Q: What does GGA-PBE give for the (100) surface of BiSi2NbO8 (space group I-4m2) (6.8 Å film)?
A: The conduction band minimum below the vacuum level is 4.57 eV.

Task: estimate the GGA-PBE result for YScInN₃ (100) (space group Imm2) (10.0 Å film).
Answer: conduction band minimum below the vacuum level 3.75 eV

Q: What does r²SCAN+rVV10 give for neutral S_Pt in a sheet of HfZrPtS₆ (36-atom cell) (remark: doubtful)?
A: The conduction band minimum below the vacuum level is 5.06 eV.

Q: What does HSE06+D4 give for an ultrathin sheet of LuInAsCl (remark: doubtful)?
A: The conduction band minimum below the vacuum level is 2.75 eV.

Q: What does r²SCAN+D3(BJ)-ATM give for an ultrathin sheet of ordered TiNCl₀.₇₅Br₀.₂₅ (space group Fmm2) (2 layers) (remark: doubtful)?
A: The conduction band minimum below the vacuum level is 6.10 eV.

Task: estimate the PBE+D4 result for ordered CdS₀.₆Te₀.₄ (100) (space group I4̄m2) (6.6 Å film).
Answer: conduction band minimum below the vacuum level 4.02 eV

Task: estimate the PBE+D3 result for an ultrathin sheet of ordered CuTe₂Br₀.₅Cl₀.₅.
Answer: conduction band minimum below the vacuum level 4.23 eV

Q: What does r²SCAN give for GaAl₂PAs₂ (112̄0) (space group P3m1) (4.0 Å film)?
A: The conduction band minimum below the vacuum level is 3.66 eV.

Q: What does GGA-PBE give for Sc₂InN₃ (110) (space group I4/mmm) (6.9 Å film)?
A: The conduction band minimum below the vacuum level is 2.97 eV.

Task: estimate the GGA-PBEsol result for the (001) surface of MgSiO3 (space group C2/m) (11.0 Å film).
Answer: conduction band minimum below the vacuum level 3.45 eV

Task: estimate the r²SCAN+D3(BJ) result for Al₃P₂As (100) (space group I4̄m2) (5.9 Å film).
Answer: conduction band minimum below the vacuum level 5.10 eV

Q: What does r²SCAN give for the (100) surface plane of lautite (CuAsS) (17.1 Å film)?
A: The conduction band minimum below the vacuum level is 4.26 eV.

Q: What does GGA-PBEsol give for AuAlC₂N₄ (010) (space group C2/m) (4.8 Å film)?
A: The conduction band minimum below the vacuum level is 3.12 eV.

Q: What does GGA-PBE give for ordered Cd₀.₅Hg₀.₅Se₀.₅Te₀.₅ (112̄0) (space group P3m1) (4.5 Å film)?
A: The conduction band minimum below the vacuum level is 3.69 eV.

Q: What does GGA-PBE give for the (010) surface of FeNiB2 (space group P21/m) (7.5 Å film) (remark: doubtful)?
A: The conduction band minimum below the vacuum level is 5.26 eV.

Task: estimate the r²SCAN result for ordered In₀.₅Ga₀.₅As (112̄0) (space group P3m1) (8.3 Å film).
Answer: conduction band minimum below the vacuum level 3.81 eV

Task: estimate the HSE result for ordered Hf₀.₅Ti₀.₅CoSb (112̄0) (space group R3m) (4.2 Å film) (remark: doubtful: the step to a band edge, which was taken from another method's bands, may not hold here).
Answer: conduction band minimum below the vacuum level 3.61 eV

Task: estimate the vdW-DF-C09 result for HfSnO₄ (010) (space group Pnc2) (4.9 Å film).
Answer: conduction band minimum below the vacuum level 5.37 eV

Q: What does GGA-PBEsol give for YNbO₄ (001) (space group P2/c) (7.9 Å film)?
A: The conduction band minimum below the vacuum level is 3.58 eV.

Task: estimate the LDA result for an ultrathin sheet of alpha-SnO (2 layers).
Answer: conduction band minimum below the vacuum level 3.63 eV
In the lab, SnO (P4/nmm) shows an electron affinity of 3.8 eV (printed film about 4 nm thick, UPS).

Task: estimate the MS2 result for ordered Ga₀.₂Al₀.₈P (100) (space group I4̄) (4.3 Å film).
Answer: conduction band minimum below the vacuum level 5.06 eV

Task: estimate the GGA-PBEsol result for ordered In₀.₆Ga₀.₄P₀.₈As₀.₂ (112̄0) (space group R3m) (6.2 Å film).
Answer: conduction band minimum below the vacuum level 4.57 eV

Q: What does GGA-PBEsol give for a sheet of WTe2 (under +1% of biaxial strain in its plane)?
A: The conduction band minimum below the vacuum level is 3.67 eV.

Task: estimate the HSE06@PBE result for CsLiTeO₄ (100) (space group I4̄) (6.0 Å film).
Answer: conduction band minimum below the vacuum level 2.74 eV